Simulation summary

Compound & Symmetry & System & Functional & Remark & Electron affinity [eV] & lab value \\
\hline
(001) chalcopyrite CuGaTe$_{2}$ surface & - & terminated by a half layer of Te, with CuGa beneath, from the bulk band edges & r2SCAN+rVV10 & - & 3.68 & - \\
(110) ordered Hg$_{0.5}$Zn$_{0.5}$Se surface & Pna2$_{1}$ & Hg-terminated, with Se beneath, from the bulk band edges & DFT-HSE06 & - & 4.90 & - \\
(110) Rb$_{8}$Fe$_{2}$O$_{7}$ surface & P2$_{1}$/c & Rb-terminated, with O and Rb beneath, from the bulk band edges & DFT-HSE06 & - & -0.15 & - \\
Sn2S3 & P21/m & (001) surface, ending in Sn over S, from the bulk band edges & r2SCAN+rVV10 & - & 4.39 & Sn2S3 (Pnma): electron affinity 3.56 eV (single crystal, 300 K, XPS and IPES) \\
(100) Nd$_{2}$Ta$_{2}$O$_{7}$Cl$_{2}$ surface & C2/m & terminated by Cl (out of OCl), with Nd, O (out of OCl) and O beneath, from the bulk band edges & DFT-HSE06 & 4f levels left out & 4.14 & - \\
(100) Sc$_{2}$V$_{2}$O$_{7}$ surface & P$\bar{1}$ & O-terminated, with O and Sc beneath, from the bulk band edges & r2SCAN+U & - & 3.65 & - \\
(01$\bar{1}$2) 21R-SiC surface & - & C-terminated, with Si and C beneath, from the bulk band edges & DFT-HSE06 & - & 3.72 & SiC (6H, P63mc): electron affinity 3.9 eV (298 K) \\
LaCuOS & P4/nmm & (100) surface, ending in LaCuOS over LaCuOS, from the bulk band edges & DFT-r2SCAN & - & 1.85 & - \\
(100) half-Heusler ScAuSn surface & F$\bar{4}$3m & terminated by a half layer of Au, with ScSn beneath, from the bulk band edges & DFT-r2SCAN & - & 3.85 & - \\
(111) Ba$_{2}$SrSnSe$_{4}$ surface & P2/m & Ba$_{2}$SrSnSe$_{4}$-terminated, with Ba$_{2}$SrSnSe$_{4}$ beneath, from the bulk band edges & DFT-HSE06 & - & 1.93 & - \\
BaGeSi3O9 & P-6c2 & (11-20) surface, ending in half a plane of Si2O6 over Si, from the bulk band edges & DFT-HSE06 & - & 3.36 & - \\
(0001) CaCrF$_{6}$ surface & R$\bar{3}$ & terminated by a half layer of Ca, with 3 F beneath, from the bulk band edges & DFT-HSE06 & - & 7.06 & - \\
(001) Nb$_{2}$O$_{5}$ surface & C2 & O-terminated, with Nb beneath, from the bulk band edges & DFT-HSE06 & - & 6.45 & Nb2O5 (phase not stated): electron affinity 4.25 eV (from conduction band minimum versus vacuum) \\
(131) Mg$_{5}$NiO$_{6}$ surface & C2/m & Mg$_{5}$NiO$_{6}$-terminated, with Mg$_{5}$NiO$_{6}$ beneath, from the bulk band edges & r2SCAN+U & - & 0.81 & - \\
(101) Bi$_{2}$SeS$_{2}$ surface & Immm & terminated by a half layer of Se, with S beneath, from the bulk band edges & r2SCAN+rVV10 & - & 4.56 & - \\
(100) ordered GeSe$_{0.75}$S$_{0.25}$ surface & Pmn2$_{1}$ & Ge$_{2}$Se$_{2}$-terminated, with Ge$_{2}$SeS beneath, from the bulk band edges & DFT-r2SCAN & - & 3.67 & - \\